First-principles data

Formula & Space group & Case & Functional & Remark & Result \\
\hline
gaseous LaH(OEt) & - & name: ethoxohydridolanthanum & ωB97M-V//ωB97X-D3(BJ) & not checked against measurements & AIE 5.00 eV \\
amorphous In-Ga-Zn oxide (In:Ga:Zn = 2:1:1) & - & O atom (bonded to 2 In and 1 Ga; to 3 In and 1 Ga without the defect; 3.19 Å from the defect) at an O vacancy (charge 0; the missing O was bonded to 1 In, 2 Ga and 1 Zn; nearest metals Ga at 1.6 Å, Ga at 1.6 Å, In at 2.2 Å, Zn at 2.4 Å and In at 3.7 Å) & HSE06 on r2SCAN geometries & such values missed their lab check; a learned potential made the glass; the sign means little, as η is near 1 & oxygen-17 quadrupolar coupling C_Q -3.89 MHz \\
Zr migration along the Σ5 (310)[001] symmetric tilt grain boundary in fcc Rh & - & - & RPBE & the same calculation in r2SCAN missed its lab check; may depend on the cell's width & relative stability of the Zr_Rh–V_Rh pair (energy above the most stable Zr state there) 1.13 eV \\
the reaction CH3CH2I* → C2H5* + I* on Mo(110) precovered with 10.7 F per nm² & - & 1.12 nm² cell & rev-vdW-DF2 & this method missed its lab check on clean surfaces' barriers; the layer rearranges into a higher form than its reference, and a lower one may exist; the layer has a lower arrangement that the search missed; further bonds break past the saddle & reverse reaction barrier with respect to separately adsorbed products 1.85 eV \\
single Ni adatom at a close-packed step on vicinal V(110) & - & - & r2SCAN+rVV10 & the adatom is metastable, as it's lower once it enters or rearranges the surface & adsorption energy difference between the foot of the step and the terrace (step minus terrace, negative if the step is favored) -0.398 eV \\
[Sr(C$_2$O$_4$)(OH)(H$_2$O)$_5$]- in aqueous media & - & distorted dodecahedral, singlet, ligand bound by 2 carboxyl O; ligand, in any protonation state: oxalate & ωB97M-V/SMD//B3LYP-D4 with no outer waters & - & IAO-derived charge on the strontium atom 1.78 e; oxalate ligand IAO charge -1.90 e; mean IAO partial charge on the H₂O ligands -0.01 e; IAO fragment charge of the hydroxido ligand -0.81 e; partial charge on the most positive H atom from intrinsic atomic orbital analysis 0.422 e \\
α-cristobalite SiO2(101) with 4.9 single silanols per nm² & - & reaction Si-O-H* + InMe3 → Si-O-InMe2* + CH4 (next cycle's ligand exchange; following O-H* + SiCl4 → O-SiCl3* + HCl and then O-SiCl3* + H2O → O-SiCl2(OH)* + HCl and then O-SiCl2(OH)* + H2O → O-SiCl(OH)2* + HCl and then O-SiCl(OH)2* + H2O → O-Si(OH)3* + HCl; the grafted Si is bonded to one O of the surface), 1.63 nm² cell & rev-vdW-DF2//r2SCAN+rVV10 & not checked against measurements & reactant adsorption energy (negative if bound) -0.75 eV; overall reaction energy ΔE (isolated reactants → isolated products) -1.47 eV; final-state energy with the by-product desorbed, referenced to the isolated reactants (best site found) -1.73 eV; net energy change for adsorption plus surface reaction, starting from separated reactants and excluding product desorption -1.60 eV; volatile by-product desorption energy 0.12 eV \\
bilayer of MoSiGeN4 (N-Ge-N-Mo-N-Si-N from the bottom) on MoSi2N4 in AbBcBbA AcCbCcA stacking & - & site order bottom to top, uppercase = anion, coherently strained layers & rev-vdW-DF2 & not checked against measurements & energy above the AbBcBbA BaAcAaB stacking 71.47 meV per unit cell; d$_{int}$ (distance between the layers' facing atomic planes) 3.422 Å; electrostatic potential difference (vacuum above minus vacuum below) 560.9 mV \\
the reaction CH3CHCH2* → CH3CHCH* + H* on Ir(100) & - & - & RPBE//rev-vdW-DF2 & not checked against measurements & reaction energy for separately adsorbed reactants and products -0.19 eV \\
acetic acid adsorbed on GaAs(100)-(2×2), ending in As-S pairs & - & non-dissociative adsorption, θ = 0.78 nm⁻² & RPBE-D3//r2SCAN+rVV10 & not checked against measurements & adsorbate binding energy E$_b$ (more negative = stronger binding) -0.62 eV \\
bare (001) surface of the monoclinic polymorph of HfO$_2$ & - & ordered monolayer of the carboxylic acid C12H25NO2 (R-COOH → RCOO* + H*, R = 11-aminoundecyl, H* on a surface anion), coverage 3.79 molecules nm⁻², 1 per surface cell & rev-vdW-DF2 & this kind of calculation missed its lab check; such tilts were far too large; includes a rearrangement of the surface & chain tilt with respect to the substrate normal 49 deg \\
clean (101)-oriented anatase-type TiO$_2$ surface & - & surface Ti atom (bonded to 5 O, and to I of the adsorbate; 0.6 Å below the adsorbate-free surface's top heavy atom) beside reacted SiH2I2 (split into H2ISi (on O and Ti) and I (on Ti)), surface coverage 0.86 nm⁻² & PBEsol ΔSCF on r2SCAN+rVV10 geometries & its lab check passed, but had no case like this; its calibration, in a metal, may not carry over; other products may be lower; less sure for a transition metal in a compound & Ti 2p3/2 binding energy (referenced to the vacuum level of the adsorbate-free surface, calibrated to one measured line) 462.79 eV \\
zinc blende silicon carbide & - & boron-boron pair (B$_\text{C}$–B$_\text{Si}$), 3C polytype, charge -1, spin 1/2, about C3v symmetry, nucleus: Si with 4 C at 1.89 to 1.90 Å, 4.66 Å from the atom with the most spin, mean of 3 alike & r2SCAN on HSE06 geometries & the isotropic part lacks core polarization & A$_{iso}$(²⁹Si) -28.3 MHz; silicon-29 dipolar hyperfine coupling constant (A∥ − A$_{iso}$)/2 -3.73 MHz \\
elementary step CH$_3$OH* → CH$_3$* + OH* over Ru(0001) in the presence of 5.9 preadsorbed CO species per nm² & - & surface cell area 1.02 nm² & RPBE//rev-vdW-DF2 & not checked against measurements & reaction energy for separately adsorbed reactants and products -0.38 eV \\
hydroxylated h-La$_2$O$_3$(0001) (10.0 OH nm⁻²) & - & band of the O-H stretch of weakly hydrogen-bonded OH bonded to three La (the higher in wavenumber of 2 such; one mode per cell) at the reacting site before the step O-HfCl3* + H2O → O-HfCl2(OH)* + HCl (earlier: HfCl4 binds at O-H and loses Cl as HCl), cell area 1.2 nm² & r2SCAN+rVV10 & one of several forms of this termination & d$_{avg}$ of the bonds involved in the stretching mode 0.966 Å; longitudinal interatomic force constant (Cartesian IFC) of the bond 48.1 eV/Å²; H···Cl hydrogen bond distance 2.78 Å \\
orthorhombic TiSi$_2$ (titanium disilicide) & No. 63 & manganese hopping between interstitial positions, setting with a shortest and b longest & r2SCAN & not checked against measurements & migration barrier within the (010) plane 3.45 eV; upper bound on the barrier to 3D long-range migration, E$_m$ 4.16 eV; highest saddle-point energy along the Mn diffusion path relative to bulk Mn 4.44 eV \\
gas-phase dissociative electron attachment e⁻ + Si(OMe)3(Me-amd) → Si(OMe)3⁻ + Me-amd & - & Me-amd: N,N'-dimethylacetamidinato & B2GP-PLYP-D3(BJ)//ωB97X-D3(BJ) & not checked against measurements & thermochemical onset at 0 K 3.20 eV \\
C dangling bond (backed by three Si, a C adatom over a second-layer C) with P in place of the C near the interface of SiO2 on the polar faces of 4H-SiC & - & 0.4 Å into the amorphous SiO$_2$ from interface 1, the Si face (0001) of 4H-SiC against SiO$_2$ & TASK & one site in one model; one charge is only metastable; the same calculation in HSE06 missed its lab check & 0/-1 trap level above the valence band edge of 4H-SiC 3.43 eV; -1/-2 trap level above the valence band edge of 4H-SiC 3.70 eV \\
α-aluminum oxide & No. 167 & copper at an interstitial site (Cu$_\text{i}$), net magnetization 1 μB (q = +2), 0 μB (q = +1) & DD-r2SCAN & - & (2+/+) defect level above the top of the valence band 4.16 eV; (2+/+) defect level below the bottom of the conduction band 5.99 eV \\
hydrolysis of Si(NH$_2$)$_3$–NHBH$_2$ (a cluster mimicking SiBN) at the Si–N bond promoted by H$_3$PO$_4$(aq) & - & extra explicit waters: 3, etchant: 1 M, mechanism: associative & LC-ωPBE-D3(BJ)/SMD//B3LYP-D4 & this method missed its lab check; probably overstates the barrier, as another protonated group would leave first; ωB97M-V's Si-N barriers are far below those from measured etch rates & free energy of activation ΔG$_{act}$ (25 °C, max. rise from reactants or any prior minimum, even off-path) 98.3 kJ/mol; log10 of the Eyring rate constant per bond (s⁻¹) at 25 °C and 1 M etchant -4.4 \\
InN (P63mc) with C on 6.25% of the In sites (2.0×10²¹ cm⁻³) & - & periodic array of neutral dopants, at the undoped r2SCAN lattice, site symmetry m, no spin-orbit coupling & LAK on r2SCAN geometries & the same calculation in HSE06 missed its lab check; the host is distorted throughout the cell & calculated shift in bandgap energy from the undoped to the doped crystal (host-like band edges) -0.126 eV \\
galena (lead(II) sulfide) & - & copper on the lead site (Cu$_\text{Pb}$) & r2SCAN+rVV10 with HSE06 band edges + a hydrogenic model with r2SCAN's band mass & spin-orbit coupling matters here, and is left out; less sure for a partly filled d or f shell; this method missed its lab check & (0/−) defect level above the top of the valence band 0.00 eV; (0/−) defect level below the bottom of the conduction band 0.80 eV \\
Sc- and H-doped o-ZrO$_2$ (Pca2₁), Sc on 3.12% of cation sites and H on 1.56% of anion sites & - & 0 GPa, one Zr$_{31}$ScO$_{63}$H quasirandom supercell, spatially uniform +P to −P switching, cross-plane oxygen motion through Pbcm & PBEsol & the same calculation in r2SCAN+rVV10 missed its lab check; real films switch at far lower fields & E$_c$ (intrinsic, max. path slope, forward) 14.1 MV/cm; intrinsic coercive field from the maximum slope of the switching path, backward 14.1 MV/cm \\
transition state of the gas-phase protolysis SiF2(CH3)(N(CH3)2) + HF → SiF3N(CH3)2 + CH4 & - & singlet-state reaction & ωB97X-D3(BJ) & - & Si-C distance (breaking bond) 2.07 Å; Mayer bond order of the breaking Si–C bond 0.72; H-F distance (breaking bond) 1.19 Å; Mayer bond order of the breaking H–F bond 0.39; forming Si–F bond length 1.93 Å; Mayer bond order of the forming Si-F bond 0.54 \\